According to DFT (PBEsol), MoNbN<sub>2</sub> [P-6m2] (at 10 GPa) has a softest optical mode frequency at q = 0 (negative if unstable) of 195.3 1/cm. According to PET-MAD-S 1.6 (machine-learned potential), Cd3Be3S5Se [P3m1] (-1% uniaxial strain along [0001]) has an E<sub>strained</sub> − E<sub>unstrained</sub> of 0.876 meV atom⁻¹ and a uniaxial stress σ (positive in tension) of -1.373 GPa. At the DFT (r2SCAN) level, PtRu [P-6m2] (+3% biaxial strain in the (11-20) plane, other dimensions held) shows a density of states within about 0.2 eV of the Fermi energy of 1.503 states/eV per atom, a mean Fermi speed of 3.402 10⁵ m/s, an E<sub>strained</sub> − E<sub>unstrained</sub> of 50.73 meV atom⁻¹ and a mean in-plane stress σ<sub>∥</sub> (positive = tensile) of 17.30 GPa. According to CHGNet 0.3.0+D3(BJ) (machine-learned potential), Sn<sub>2</sub>TiS<sub>6</sub> [P-3m1] has a mean atomic volume of 21.0 Å³ per atom. According to SevenNet-l3i5 (machine-learned potential), Pt<sub>2</sub>Fe<sub>3</sub> [P4/mmm] has an arithmetic mean of the Voigt and Reuss shear moduli of 37.83 GPa, a Hill Young's modulus E<sub>H</sub> of 97.25 GPa, a stiffness matrix element C11 of 185.8 GPa, a stiffness matrix element C12 of 68.10 GPa, a stiffness matrix element C13 of 50.11 GPa and a stiffness matrix element C33 of 68.27 GPa. According to DFT-LDA, rutile titanium dioxide (+1.5% biaxial strain in the (001) plane) has an E<sub>strained</sub> − E<sub>unstrained</sub> of 5.306 meV atom⁻¹ and a mean in-plane stress σ<sub>∥</sub> (positive = tensile) of 5.758 GPa. According to SevenNet-l3i5 (machine-learned potential), CoMnSe [F-43m] has a formation energy of -0.10 eV per atom. According to DFT (PBE), FeRuBi<sub>2</sub>O<sub>6</sub> [R3] has a calculated band gap of 0.00 eV. At the DFT (PBEsol) level, PdAuSn6Bi2 [P2] shows a formation energy of -0.17 eV per atom. According to DFT (r2SCAN), Sn<sub>2</sub>PbBaO<sub>6</sub> [P4/mmm] (remark: doubtful) has a directionally averaged hole effective mass (harmonic mean) of 1.422 m₀. At the DFT (PBE) level, Al<sub>4</sub>CuTi [Amm2] (-0.5% biaxial strain in the (001) plane) shows a cell length a of 3.847 Å, a b of 3.923 Å, a lattice parameter c of 12.03 Å, a density ρ of 4.013 g cm⁻³, a ⟨d<sub>NN</sub>⟩ of 2.729 Å and a shortest center-to-vertex distance in the Ti coordination polyhedron of 2.750 Å. According to DFT (PBE), NbTaC<sub>2</sub> [P-6m2] has a mean atomic volume of 11.6 Å³ per atom.